DFT results

RhV4 (space group C2/m); MACE-MPA-0 (machine-learned potential); energy of formation -0.2 eV per atom
WAu2Ag (space group P4/mmm); PET-MAD-S 1.6 (machine-learned potential); energy of formation 0.2 eV per atom